Simulation summary

* NH4NaMnP2O7·3H2O in Cc: r2SCAN+U elastic constant (C46) 2.7 GPa
* LaPtAuGa2 in P4/nmm: r²SCAN elastic constant (C11) 169 GPa, elastic constant (C12) 68.5 GPa, elastic constant (C13) 101 GPa, elastic constant (C33) 162 GPa, elastic constant (C44) 39.2 GPa, elastic constant (C66) 10.2 GPa
* Ti2CuAl3 in R-3m: r²SCAN elastic constant (C11) 252 GPa, elastic constant (C12) 57.3 GPa, elastic constant (C13) 63.9 GPa, elastic constant (C33) 271 GPa, elastic constant (C44) 87.4 GPa, elastic constant (C14) -7.3 GPa
* Ag3Sn in Pmm2: r²SCAN elastic constant (C44) 30.1 GPa, elastic constant (C55) 15.5 GPa, elastic constant (C66) 23.5 GPa
* TiNb3Ir4 in P4/mmm: r²SCAN elastic constant (C11) 440 GPa, elastic constant (C12) 139 GPa, elastic constant (C13) 204 GPa, elastic constant (C33) 439 GPa, elastic constant (C44) 121 GPa, elastic constant (C66) 59.5 GPa
* CeCr2Al20 in Fd-3m: r²SCAN elastic constant (C11) 176 GPa, elastic constant (C12) 51.8 GPa, elastic constant (C44) 69.7 GPa
* Ba4RhCu in P2/m: r2SCAN+rVV10 elastic constant (C46) -2.3 GPa
* CoRhAl2 in Fm-3m: r²SCAN elastic constant (C11) 280 GPa, elastic constant (C12) 141 GPa, elastic constant (C44) 132 GPa
* InGaBi in P21/m: r2SCAN+rVV10 elastic constant (C11) 71.9 GPa, elastic constant (C12) 40.0 GPa, elastic constant (C13) 31.9 GPa, elastic constant (C22) 69.6 GPa, elastic constant (C23) 36.4 GPa, elastic constant (C33) 65.0 GPa
* Sc5SiSe5 in C2/m: r²SCAN elastic constant (C44) 39.4 GPa, elastic constant (C55) 57.7 GPa, elastic constant (C66) 40.2 GPa, elastic constant (C15) -12.8 GPa, elastic constant (C25) 1.1 GPa, elastic constant (C35) 13.6 GPa
* Pt8SiB2 in C2/m: r²SCAN elastic constant (C46) -39.6 GPa
* Sc2Hf3Fe2 in C2/m: r²SCAN elastic constant (C11) 135 GPa, elastic constant (C12) 64.4 GPa, elastic constant (C13) 77.0 GPa, elastic constant (C22) 153 GPa, elastic constant (C23) 70.2 GPa, elastic constant (C33) 143 GPa
* Mg2NiPdAs2 in Ibam: r²SCAN elastic constant (C11) 125 GPa, elastic constant (C12) 78.4 GPa, elastic constant (C13) 66.2 GPa, elastic constant (C22) 170 GPa, elastic constant (C23) 71.2 GPa, elastic constant (C33) 133 GPa
* Sc4CoPt3 in I4/mmm: r²SCAN elastic constant (C11) 200 GPa, elastic constant (C12) 81.0 GPa, elastic constant (C13) 119 GPa, elastic constant (C33) 159 GPa, elastic constant (C44) 57.2 GPa, elastic constant (C66) 45.8 GPa
* ZnMn(CO3)2 in R-3: r2SCAN+U elastic constant (C15) -5.4 GPa
* Sr2Pt8Ge in Amm2: r²SCAN elastic constant (C11) 259 GPa, elastic constant (C12) 117 GPa, elastic constant (C13) 135 GPa, elastic constant (C22) 196 GPa, elastic constant (C23) 115 GPa, elastic constant (C33) 218 GPa